{"formula": "MgSiO3", "sg": "C2/m, no. 12", "experimental value": "MgSiO3 (Pbca): formation enthalpy -1546 kJ/mol (298 K)", "xc": "LDA", "energy of formation [eV/atom]": -3.2}
{"formula": "strontium chromium tantalum oxide (Sr4CrTaO8)", "sg": "Cmmm, no. 65", "xc": "PBE+U", "energy of formation [eV/atom]": -3.2}